DFT results

When MgHg2S3 in Cc is calculated with PET-OMat-S (machine-learned potential), the V/N is 25.6 Å³ per atom.

When Zn0.6Mg0.4O (alloy, wurtzite, P63mc) is measured, the optical gap is 4.35 eV (film, 298 K, direct-gap plot, excitonic edge, barrier layer, optical transmittance). We ran GW (G0W0 from HSE06) on Mg2Zn3O5 in Cm (on the lattice of Cd2Zn3O5) and found that its computed band-gap energy is 3.54 eV.

We ran r²SCAN+rVV10 on Fe2Pb2OS2F2 in #139 (-3% (001) biaxial strain) and found that its magnetic moment is 0.89 Bohr magnetons per atom.

We ran GGA-PBEsol on SnCa2Te3 in #71 (-1% uniaxial strain parallel to [010]) (remark: doubtful) and found that its average electronic part of the relative permittivity is 12.70 and its directionally averaged long-wavelength refractive index is 3.563.

When PdSr2Se in #166 is calculated with r²SCAN, the effective mass of electrons is 0.21 m₀.

We ran HSE on SnAg2Cu in #139 (remark: doubtful) and found that its average vF is 11.16 10⁵ m/s.

When Li6AsBi in P-6m2 is calculated with GGA-PBEsol, the formation enthalpy is -0.61 eV atom⁻¹.

As measured, HgK2Br4 (phase not stated) has a formation enthalpy of -963.6 kJ/mol. We ran GGA-PBEsol on HgK2Br4 in #12 and found that its formation enthalpy is -1.31 eV atom⁻¹.

When ordered Si0.5Sn0.5 in #44 (under 2 GPa pressure) is calculated with PBEsol on HSE06 bands with spin–orbit coupling (remark: doubtful), the isotropic average of the electron mobility at T = 300 K is 3120 cm² V⁻¹ s⁻¹.

When Hg3SSeTe in #44 is calculated with Stillinger-Weber (force field) (remark: without LO-TO splitting), the ω_max(Γ) is 333 cm⁻¹.

We ran r²SCAN+SOC on PtIr in #123 and found that its N(E) within ~0.2 eV of EF is 1.279 states/eV per atom.

We ran r²SCAN+SOC on AgCsAsCl6 in #5 (remark: doubtful: the average over energy may be far from the value at the Fermi level itself, and can even change the other way) and found that its N(E) within ~0.2 eV of EF is 0.579 states/eV per atom.